Calculated properties

Calculations on Na diffusion by exchange with a vacancy in orthorhombic RhSi (Pnma, orthorhombic) (substitutional on the Si site, paired with a Si vacancy, b < a < c setting, chemical potentials limited by the elemental phases or spontaneous vacancy formation, competing compounds neglected) with PBEsol on r2SCAN geometries (remark: the same calculation in r2SCAN missed its lab check; diffusion in real samples may be far faster) yield an Ea for diffusion, equilibrium cv, Rh-rich of 2.20 eV and an Ea for diffusion, equilibrium cv, Si-rich of 3.97 eV. With optB86b-vdW on r2SCAN geometries, we obtain for Ta diffusion by exchange with a vacancy in orthorhombic IrSi (Pnma, orthorhombic) (substitutional on the Ir site, paired with an Ir vacancy, b < a < c setting, chemical potentials limited by the elemental phases or spontaneous vacancy formation, competing compounds neglected) (remark: the same calculation in r2SCAN missed its lab check; an upper bound; diffusion in real samples may be far faster) an Ea for diffusion, equilibrium cv, Ir-rich of 4.57 eV and an Ea for diffusion, equilibrium cv, Si-rich of 3.28 eV. With RPBE on r2SCAN geometries, we obtain for Rh diffusion by exchange with a vacancy in hexagonal NbN (P-6m2, hexagonal) (at a N lattice site with a paired N vacancy, rich limits bounded by the pure elements or by spontaneously forming vacancies, no competing compounds included) (remark: the same calculation in r2SCAN missed its lab check; an upper bound; diffusion in real samples may be far faster) an Ea for diffusion, equilibrium cv, Nb-rich of 4.06 eV and an Ea for diffusion, equilibrium cv, N-rich of 5.97 eV. Calculations on Si diffusion by exchange with a vacancy in trigonal V2N (P-31m, trigonal) (substitutional on the V site, paired with a V vacancy, chemical potentials limited by the elemental phases or spontaneous vacancy formation, competing compounds neglected) with DFT-r2SCAN (remark: this method missed its lab check; diffusion in real samples may be far faster) yield an Ea for diffusion, equilibrium cv, V-rich of 4.86 eV and an Ea for diffusion, equilibrium cv, N-rich of 3.21 eV. With optB86b-vdW on r2SCAN geometries, we obtain for Bi diffusion by exchange with a vacancy in cubic Nb (Im-3m, cubic) (substituting for Nb, as a complex with a vacant Nb site) (remark: the same calculation in r2SCAN missed its lab check on differences between solutes) an activation energy for diffusion including vacancy formation, thermal equilibrium vacancies of 3.16 eV and an activation energy of diffusion at a fixed vacancy concentration of 0.36 eV. Calculations on Au diffusion by exchange with a vacancy in cubic ScAl (Pm-3m, cubic) (at a Sc lattice site with a paired Sc vacancy, rich limits bounded by the pure elements or by spontaneously forming vacancies, no competing compounds included) with RPBE on r2SCAN geometries (remark: the same calculation in r2SCAN missed its lab check; the whole cell distorts, so it may depend on the cell's size; an upper bound; diffusion in real samples may be far faster) yield an Ea for diffusion, equilibrium cv, Sc-rich of 2.00 eV and an Ea for diffusion, equilibrium cv, Al-rich of 1.14 eV. With RPBE on r2SCAN geometries, we obtain for Hf migration by the vacancy mechanism in TaN (P-6m2) (on Ta's site, paired with a vacancy of Ta, rich limits set by the pure elements or spontaneous vacancies, ignoring other compounds) (remark: the same calculation in r2SCAN missed its lab check; diffusion in real samples may be far faster) an Ea for diffusion, equilibrium cv, Ta-rich of 6.41 eV and an Ea for diffusion, equilibrium cv, N-rich of 4.52 eV. With DFT-r2SCAN, we obtain for Ca diffusion by exchange with a vacancy in cubic Ta (Im-3m, cubic) (substituting for Ta, as a complex with a vacant Ta site) (remark: this method missed its lab check on differences between solutes; may not be converged with the cell's size) an activation energy for diffusion including vacancy formation, thermal equilibrium vacancies of 3.09 eV and an activation energy of diffusion at a fixed vacancy concentration of -0.07 eV. Calculations on K diffusion by exchange with a vacancy in cubic Mo (Im-3m, cubic) (substituting for Mo, as a complex with a vacant Mo site) with optB86b-vdW on r2SCAN geometries (remark: the same calculation in r2SCAN missed its lab check on differences between solutes) yield an activation energy for diffusion including vacancy formation, thermal equilibrium vacancies of 3.69 eV and an activation energy of diffusion at a fixed vacancy concentration of 0.79 eV. With PBEsol on r2SCAN geometries, we obtain for Fe diffusion by exchange with a vacancy in cubic ZrC (Fm-3m, cubic) (at a Zr lattice site with a paired Zr vacancy, rich limits bounded by the pure elements or by spontaneously forming vacancies, no competing compounds included) (remark: the same calculation in r2SCAN missed its lab check; a lower path may be missing; diffusion in real samples may be far faster) an Ea for diffusion, equilibrium cv, Zr-rich of 9.73 eV and an Ea for diffusion, equilibrium cv, C-rich of 8.76 eV. With PBEsol on r2SCAN geometries, we obtain for K migration by the vacancy mechanism in NiAl (Pm-3m) (on Ni's site, paired with a vacancy of Ni, rich limits set by the pure elements or spontaneous vacancies, ignoring other compounds) (remark: the same calculation in r2SCAN missed its lab check; may not be converged with the cell's size; an upper bound; diffusion in real samples may be far faster) an Ea for diffusion, equilibrium cv, Ni-rich of 3.61 eV and an Ea for diffusion, equilibrium cv, Al-rich of 2.49 eV. With DFT-r2SCAN, we obtain for Sc diffusion by exchange with a vacancy in cubic RuAl (Pm-3m, cubic) (at an Al lattice site with a paired Al vacancy, rich limits bounded by the pure elements or by spontaneously forming vacancies, no competing compounds included) (remark: this method missed its lab check; a structure wasn't relaxed in its final electronic state; an upper bound; the vacancy wasn't relaxed in its final electronic state; diffusion in real samples may be far faster) an Ea for diffusion, equilibrium cv, Ru-rich of 5.68 eV and an Ea for diffusion, equilibrium cv, Al-rich of 7.10 eV. With PBEsol on r2SCAN geometries, we obtain for Ga diffusion by exchange with a vacancy in cubic RuSi (Pm-3m, cubic) (at a Si lattice site with a paired Si vacancy, rich limits bounded by the pure elements or by spontaneously forming vacancies, no competing compounds included) (remark: the same calculation in r2SCAN missed its lab check; may not be converged with the cell's size; diffusion in real samples may be far faster) an Ea for diffusion, equilibrium cv, Ru-rich of 1.99 eV and an Ea for diffusion, equilibrium cv, Si-rich of 2.91 eV. Calculations on Ru diffusion by exchange with a vacancy in cubic HfC (Fm-3m, cubic) (at a C lattice site with a paired C vacancy, rich limits bounded by the pure elements or by spontaneously forming vacancies, no competing compounds included) with optB86b-vdW on r2SCAN geometries (remark: the same calculation in r2SCAN missed its lab check; diffusion in real samples may be far faster) yield an Ea for diffusion, equilibrium cv, Hf-rich of 2.17 eV and an Ea for diffusion, equilibrium cv, C-rich of 3.58 eV. Calculations on Ir diffusion by exchange with a vacancy in hexagonal V2AlC (P63/mmc, hexagonal) (substituting for Al, as a complex with a vacant Al site) with DFT-r2SCAN (remark: this method missed its lab check; diffusion in real samples may be far faster) yield an activation energy for diffusion including the vacancy formation energy relative to bulk aluminum of 4.15 eV. Calculations on Rh diffusion by exchange with a vacancy in hexagonal NbSi2 (P6222, hexagonal) (at a Si lattice site with a paired Si vacancy, rich limits bounded by the pure elements or by spontaneously forming vacancies, no competing compounds included) with RPBE on r2SCAN geometries (remark: the same calculation in r2SCAN missed its lab check; diffusion in real samples may be far faster) yield an Ea for diffusion, equilibrium cv, Nb-rich of 1.96 eV and an Ea for diffusion, equilibrium cv, Si-rich of 2.75 eV. With PBEsol on r2SCAN geometries, we obtain for Mn diffusion by exchange with a vacancy in trigonal Nb2N (P-31m, trigonal) (at a Nb lattice site with a paired Nb vacancy, rich limits bounded by the pure elements or by spontaneously forming vacancies, no competing compounds included) (remark: the same calculation in r2SCAN missed its lab check; diffusion in real samples may be far faster) an Ea for diffusion, equilibrium cv, Nb-rich of 5.53 eV and an Ea for diffusion, equilibrium cv, N-rich of 3.92 eV.